Calculated properties

- (10-10) face of beta-Si3N4 carrying 4.5 NH2 and 4.5 NH groups per square nanometer, etch step (*N)3Si(NH2) + HF(g) + HF(g) → (*N)3SiF + HF(g) + NH3(g) (HF replacing NH2, with a second HF as the proton's relay), 1.32 nm² surface cell: HSE06-D3(BJ)//r²SCAN+rVV10 with a CCSD(T) cluster correction (remark: not checked against measurements; a proton is already shared or passed in the adsorbed state) ΔE_ads of the co-adsorbed reactant pair (negative if favorable) -1.61 eV
- α-quartz SiO2(0001) with a geminal silanol density of 9.7 nm⁻², etch step (*O)Si(OH)3 + H2O(g) + H2O(g) → *OH + H2O(g) + Si(OH)4(g) (H2O breaking the last Si-O back bond, with a second H2O as the proton's relay; once the site has reacted with 1 H2O), 1.44 nm² surface cell: rev-vdW-DF2//r²SCAN+rVV10 (remark: not checked against measurements) ΔE_ads of the co-adsorbed reactant pair (negative if favorable) -1.28 eV